Q: What does DFT (r2SCAN) give for AlRhPtRu (F-43m, cubic) (remark: doubtful: the average over energy may be far from the value at the Fermi level itself, and can even change the other way)?
A: The mean density of states in a window of roughly ±0.2 eV centred on EF is 1.410 states/eV per atom.

Task: estimate the DFT (r2SCAN) result for SnMnCd (P4/nmm, tetragonal) (remark: not the ground state).
Answer: mass per unit volume 7.330 g/cm^3, mean nearest-neighbor separation 2.861 angstrom, cell parameter a 4.427 angstrom, lattice parameter c 6.612 angstrom and average distance from the Sn site to its 9 nearest neighbors 2.982 angstrom